a-SiO₂ surface with an areal OH density of 4.1 × 10¹⁴ cm⁻², reaction O-H* + Si2H6 → O-SiH2(SiH3)* + H2 (first ligand exchange), 1.45 nm² surface cell
functional: transition-state theory on HSE06-D3(BJ)//r²SCAN+rVV10
remark: r2SCAN+rVV10 missed its lab check on barriers; one patch of a glass that a learned potential made
base-10 logarithm of the forward reaction rate constant (s⁻¹) from the adsorbed complex at 300 °C: -2.7
base-10 logarithm of the forward reaction rate constant (s⁻¹) from the adsorbed complex at 400 °C: -0.8

Si(100)-(2×1) surface with every surface dimer terminated by one H per atom, etch step (*Si)2(*SiH)SiH + HF(g) + H2O(g) → (*Si)2SiHF + *SiH2 + H2O(g) (HF breaking the Si-Si dimer bond, with H2O as the proton's relay), surface unit cell of 1.18 nm²
functional: transition-state theory on ωB97M-V//r²SCAN+rVV10 with a CCSD(T) cluster correction
remark: r2SCAN+rVV10 missed its lab check on barriers
log10 of the surface reaction rate constant in s⁻¹ at 25 °C, from the adsorbed state: -13.7
log10 of the surface reaction rate constant in s⁻¹ at 250 °C, from the adsorbed state: -3.2
log10 of the surface reaction rate constant in s⁻¹ at 600 °C, from the adsorbed state: 2.2

bare silicon (001) wafer surface, 2×1 reconstructed, reaction SiH3Cl(g) → SiH2Cl* + H* (dissociative adsorption; SiH2Cl goes to the Ge atom and H to the Si atom) at the two atoms of one dimer (bare Si and bare Ge), surface cell area 2.36 nm²
functional: transition-state theory on r²SCAN+rVV10
remark: this method missed its lab check on barriers
log10 of the surface reaction rate constant in s⁻¹, starting from the adsorbed state, at 800 °C: 11.1
log10 of the surface reaction rate constant in s⁻¹, starting from the adsorbed state, at 1000 °C: 11.3